First-principles data

Q: What does r²SCAN with half a core hole give for an O atom (neighbours Ga at 1.85 Å (which has 4 O), Ga at 1.87 Å (4 O), Zn at 1.89 Å (4 O); 3.71 Å from the defect) at an O vacancy (charge 0; the missing O was bonded to 2 Ga and 1 Zn; nearest metals Zn at 1.5 Å, Ga at 1.8 Å, Ga at 2.1 Å, Zn at 3.1 Å and Zn at 3.3 Å) in amorphous In-Ga-Zn oxide (In:Ga:Zn = 1:1:2) (1 eV broadening, energy scale calibrated to ZnO's measured peak) (remark: not checked against measurements; a learned potential made the glass; includes a lasting rearrangement of the glass)?
A: The σ_peak (O K-edge absorption, 1st of 3 peaks) is 1.61 Mb, the oxygen K-edge photoabsorption cross section at peak 2 of 3 is 0.58 Mb and the O K-edge XANES peak cross-section (peak 3 of 3) is 0.56 Mb.

Q: What does HSE06 on r²SCAN geometries give for an O atom (bonded to 1 Ga and 2 Zn; 3.93 Å from the defect) at an O vacancy holding one H (charge -1; as H on metal; the missing O was bonded to 1 Ga and 3 Zn; nearest metals Ga at 1.8 Å, Zn at 2.1 Å, Zn at 2.2 Å, Zn at 2.8 Å and Zn at 3.2 Å) in amorphous oxide of Ga and Zn in the atomic ratio 1:2 (remark: such values missed their lab check; a learned potential made the glass; metals trap two of the electrons, and in HSE06 such forms are almost never as stable as charge +1)?
A: The oxygen-17 quadrupolar coupling C_Q is 3.97 MHz.

Q: What does r²SCAN on r²SCAN+rVV10 geometries give for a surface Ru atom (bonded to 6 Al and 4 Ru, and to C of the adsorbate; 0.1 Å above the adsorbate-free surface's top heavy atom; one of 4 alike) beside intact adsorbed MgCp2 on pristine RuAl(110) (adsorbed at an areal density of 1.00/nm²) (remark: partly dissociated, with a bond stretched by over 18%; at best metastable, as a reacted form is lower)?
A: The ground-state Bader charge of Ru is -1.62 e and the Bader atomic charge q(Ru) in the core-hole final state, hole charge counted is -1.47 e.

Task: estimate the optB88-vdW on rev-vdW-DF2 geometries result for an ordered monolayer of the carboxylic acid C11H5F17O2 (R-COOH → RCOO* + ½ H2, R = 1H,1H,2H,2H-perfluorodecyl) on bare θ-TaN(0001), ending in Ta (3.36 molecules per nm², 1 per cell) (remark: not checked against measurements; the uncoated surface has a lower, rebuilt form; a carboxylate has bent over, and binds through its carbon too).
Answer: energy change per molecule on reaction of the gas with the uncoated surface (negative if energy is released) -4.65 eV

Q: What does RPBE give for Ti-for-W substitution at the CSL interface of tetragonal WSi2(110) and WC-type TaN(0001) (Ta-terminated) (one solute per 0.71 nm² of interface, lattice-matched at 4:9 surface cells with a 0.2° twist, mismatch strain of 3.1% and 2.3% taken up by TaN) (remark: not checked against measurements; an idealized interface, with no sites tried inside the TaN)?
A: The lowest segregation energy, referenced to a substitutional site in bulk WSi2 (negative values favour segregation) is -0.07 eV.

Task: estimate the HSE06 + one-dimensional multiphonon theory result for Sn on Hf's site next to interstitial H in monoclinic HfO2 [P21/c] (net spin 1 μB at charge 0 and 0 μB at charge -1, in a metastable form at charge 0) (remark: one charge is never the lowest (negative U); it has rearranged away from the named sites; one vibration describes it poorly; the host also self-traps holes; other routes probably dominate; depends on where the coupling is taken; such values missed their lab check badly, and real capture can be far faster).
Answer: hole capture cross-section σp at 300 K via direct multiphonon emission, defect charge q = -1 before capture 4.9e-16 cm², hole capture cross-section σp at 150 K via direct multiphonon emission, defect charge q = -1 before capture 3.7e-16 cm², hole capture cross-section σp at 450 K via direct multiphonon emission, defect charge q = -1 before capture 9e-16 cm², hole capture coefficient Cp at 300 K by direct multiphonon capture, initial charge state -1 3.2e-09 cm³/s and thermal activation energy of σp near 300 K, hole capture by the defect in charge state -1 0.03 eV

Q: What does DFT-PBEsol give for polar orthorhombic (Pca21) ZrO2 with Er on 6.25% of the cation sites and compensating vacancies on 1.56% of the O sites ((001) thin film, in-plane biaxial strain -2%, one Zr30Er2O63 quasirandom supercell, homogeneous ferroelectric switching with the path passing through the tetragonal polymorph) (remark: the same calculation in r2SCAN+rVV10 missed its lab check; real films switch at far lower fields)?
A: The Ec,int from the path's maximum slope, forward direction is 7.6 MV/cm and the intrinsic switching field from the maximum slope of the energy path, backward is 6.9 MV/cm.

Task: estimate the DFT-PBEsol result for the band of the bend of CH bonded to two C and Ru (mixed with the C-C stretch of CH bonded to two C and Ru; the 2nd highest in wavenumber of 3 such; 3 modes per cell) at the reacting site before the step O-H* + O-Ru(EtCp)* → (O)2Ru* + EtCpH (earlier: Ru(EtCp)(dmpd) binds at O-H and loses dmpd as Hdmpd; dmpd = 2,4-dimethylpentadienyl) on amorphous SiO2 with 4.1 OH/nm² (A_cell = 1.5 nm²) (remark: such values missed their lab check in r2SCAN+rVV10; one small patch, and a learned potential made the glass).
Answer: intensity-weighted band centre (harmonic) 1018 cm⁻¹

Q: What does HSE06 on r²SCAN+rVV10 geometries give for tetragonal-phase ZrO2 with space group P42/nmc (epitaxially strained to the (011) plane of the polar phase at +3% biaxial strain, in its own lowest-energy orientation) (remark: not checked against measurements; the tetragonal cell is distorted, and is tetragonal only on average)?
A: The calculated band-gap energy is 5.44 eV.

Task: estimate the DFT-HSE06 result for Cd on Al's site in wurtzite AlN [P63mc] (charge 0, spin 1/2, about C3v symmetry, nucleus: Al with 4 N at 1.87 to 1.90 Å, 1.9 Å from the atom with the most spin, mean of 3 alike).
Answer: ²⁷Al nuclear quadrupole coupling constant (NQCC) 5.05 MHz, quadrupolar asymmetry parameter ηQ 0.19, local spin population from Voronoi analysis -0.003 electrons, integrated s spin density inside the atomic PAW sphere -0.002 electrons, p-projected spin magnetization within the atom's PAW sphere -0.004 electrons and d-orbital spin population in the atom's PAW sphere 0.003 electrons

Task: estimate the PBEsol ΔSCF on r²SCAN+rVV10 geometries result for a surface O atom (bonded to 2 Ru, and to Mo of the adsorbate; 0.5 Å above the adsorbate-free surface's top heavy atom) beside intact adsorbed Mo(C6H6)2 on Ru(0001), with a quarter layer of O in hcp hollows (2×2) (coverage 0.99 per nm²) (remark: its lab check passed, but had no case like this; partly dissociated, with a bond stretched by over 18%; at best metastable, as a reacted form is lower; a bond of the surface opens).
Answer: O 1s binding energy (referenced to the Fermi level, calibrated to one measured line) 530.51 eV

Q: What does DD-RSH-CAM give for a Ti(i) center in BiSbTe3 [P2/m] (ordered alloy) (remark: this charge state isn't settled)?
A: The nearest-neighbour Ti–Te distance, charge state +3 is 2.81 Å and the nearest-neighbour Ti–Te distance, charge state +2 is 2.90 Å.